{"formula": "BaB2O4", "sg": "C2", "xc": "DFT-r2SCAN", "crystal density [g/cm^3]": 3.75, "decomposition energy ΔEd (compound minus competing phases) [meV per atom]": 15, "atomization energy per atom [eV per atom]": 6.56, "lab value": "BaB2O4 (β, R3c): density 3.85 g/cm³ (calculated from X-ray cell, X-ray diffraction)"}
{"formula": "hexagonal Al3CuZr2", "sg": "P63/mmc, hexagonal", "xc": "DFT-r2SCAN", "crystal density [g/cm^3]": 5.36, "decomposition energy ΔEd (compound minus competing phases) [meV per atom]": -33, "atomization energy per atom [eV per atom]": 4.91, "total DOS at the Fermi energy [per eV per atom]": 0.48}
{"formula": "LaIrGa", "sg": "P-62m", "case": "no spin", "xc": "DFT-r2SCAN", "crystal density [g/cm^3]": 10.62, "atomization energy per atom [eV per atom]": 5.45, "total DOS at the Fermi energy [per eV per atom]": 0.88}
{"formula": "monoclinic CsF5Re", "sg": "C2/m, monoclinic", "xc": "DFT-r2SCAN", "crystal density [g/cm^3]": 5.58, "decomposition energy ΔEd (compound minus competing phases) [meV per atom]": 50, "atomization energy per atom [eV per atom]": 4.37}
{"formula": "tetragonal AlCoLi3", "sg": "P4mm, tetragonal", "xc": "DFT-PBE", "crystal density [g/cm^3]": 2.23, "decomposition energy ΔEd (compound minus competing phases) [meV per atom]": 53, "atomization energy per atom [eV per atom]": 2.84, "total DOS at the Fermi energy [per eV per atom]": 0.49}
{"formula": "monoclinic ordered KW1.5Mo1.5Se3", "sg": "Pm, monoclinic", "xc": "DFT-r2SCAN", "crystal density [g/cm^3]": 7.00, "atomization energy per atom [eV per atom]": 4.85}
{"formula": "tetragonal Fe2NiPt", "sg": "P4/mmm, tetragonal", "xc": "DFT-r2SCAN", "crystal density [g/cm^3]": 12.04, "decomposition energy ΔEd (compound minus competing phases) [meV per atom]": -14, "atomization energy per atom [eV per atom]": 5.16, "total DOS at the Fermi energy [per eV per atom]": 0.63}
{"formula": "Zr3Fe3Ga2Si", "sg": "P-62m", "case": "no spin", "xc": "DFT-PBE", "crystal density [g/cm^3]": 7.28, "atomization energy per atom [eV per atom]": 5.28, "total DOS at the Fermi energy [per eV per atom]": 0.73}
{"formula": "Mg2Al2Se5", "sg": "P21", "xc": "r2SCAN+rVV10", "crystal density [g/cm^3]": 3.64, "decomposition energy ΔEd (compound minus competing phases) [meV per atom]": 16, "atomization energy per atom [eV per atom]": 3.94}
{"formula": "orthorhombic CuRbTe3Zr", "sg": "Cmcm, orthorhombic", "xc": "DFT-r2SCAN", "crystal density [g/cm^3]": 5.52, "decomposition energy ΔEd (compound minus competing phases) [meV per atom]": -43, "atomization energy per atom [eV per atom]": 3.82, "total DOS at the Fermi energy [per eV per atom]": 0.05}
{"formula": "NbNi2Zn", "sg": "Fm-3m", "xc": "DFT-r2SCAN", "crystal density [g/cm^3]": 8.86, "decomposition energy ΔEd (compound minus competing phases) [meV per atom]": 32, "atomization energy per atom [eV per atom]": 4.53, "total DOS at the Fermi energy [per eV per atom]": 0.96}
{"formula": "PtCuGa", "sg": "Pnma", "xc": "DFT-r2SCAN", "crystal density [g/cm^3]": 13.21, "atomization energy per atom [eV per atom]": 4.58, "total DOS at the Fermi energy [per eV per atom]": 0.30}
{"formula": "hexagonal AlPtTh", "sg": "P-62m, hexagonal", "xc": "DFT-r2SCAN", "crystal density [g/cm^3]": 11.75, "decomposition energy ΔEd (compound minus competing phases) [meV per atom]": -50, "atomization energy per atom [eV per atom]": 6.23, "total DOS at the Fermi energy [per eV per atom]": 0.32}
{"formula": "monoclinic In3Te6Tl", "sg": "Cm, monoclinic", "xc": "DFT-r2SCAN", "crystal density [g/cm^3]": 5.09, "atomization energy per atom [eV per atom]": 2.64}
{"formula": "cubic F6K2LiSc", "sg": "Fm-3m, cubic", "xc": "DFT-PBE", "crystal density [g/cm^3]": 2.86, "decomposition energy ΔEd (compound minus competing phases) [meV per atom]": -1, "atomization energy per atom [eV per atom]": 4.78}
{"formula": "monoclinic B3Li7N6Zn", "sg": "C2, monoclinic", "xc": "r2SCAN+rVV10", "crystal density [g/cm^3]": 2.30, "atomization energy per atom [eV per atom]": 4.44}